We ran G0W0+BSE on Al2 Se4 Te1 in I4/m (-3% uniaxial strain along [110], other dimensions held) and found that its refractive index at 589 nm including excitonic effects is 3.144.

When Hf1 O3 Sn1 in P21/m is calculated with WC (remark: doubtful: it includes the strain energy of another functional's geometry), the heat of formation is -2.7 eV/atom.

We ran DFT-PBEsol on As1 Ba2 Cd4 P2 Sb1 in I4mm (remark: without LO-TO splitting) and found that its ω_max(Γ) is 277 cm-1.

We ran DFT-PBEsol on In1 Rb1 S2 in I4/mcm (on the lattice of KInS2) and found that its calculated smallest valence-to-conduction band gap at the same k-point is 2.182 eV.